DFT results

* CsCu3S2 [No. 12]: PBEsol energy of formation -0.51 eV per atom
* Mn4ZnGa3Ge4 [No. 38]: MACE-MPA-0 (machine-learned potential) energy of formation -0.13 eV per atom
* TiMoSi [Ima2]: HSE06 energy of formation -0.59 eV per atom
* Cu2CdSnTe3S [Cm]: PET-OMat-S (machine-learned potential) energy of formation -0.26 eV per atom